DFT-LDA predicts that TaMo<sub>3</sub>Ge<sub>4</sub>Si<sub>4</sub> (space group Pm) has a DOS within ~0.4 eV of E<sub>F</sub> of 0.222 states/eV per atom.

DFT (PBEsol) predicts that a neutral cobalt-on-magnesium antisite (next to 12 Co, 3 Mg and 1 Nb) in Mg<sub>3</sub>NbCo<sub>8</sub> (space group P3m1) (36 atoms per supercell) has a DOS within ~0.4 eV of E<sub>F</sub> of 1.215 states/eV per atom, a spin polarisation near the Fermi level of -42.89 %, a total spin moment per cell of 26.83 Bohr magnetons and a maximum local spin moment of 1.703 Bohr magnetons.

DFT (PBEsol) predicts that calcium substituting for yttrium (site 1 of 2) in Y<sub>3</sub>C (space group Immm) (substitution level 1/27) has a DOS within ~0.4 eV of E<sub>F</sub> of 1.135 states/eV per atom.

mBEEF gives a neutral Y interstitial in Mn2YGe2 (space group I4/mmm) (25-atom simulation cell) a DOS within ~0.4 eV of E<sub>F</sub> of 0.544 states/eV per atom, a spin polarisation near the Fermi level of -36.27 %, a total spin moment per cell of 33.41 Bohr magnetons and a maximum local spin moment of 3.658 Bohr magnetons.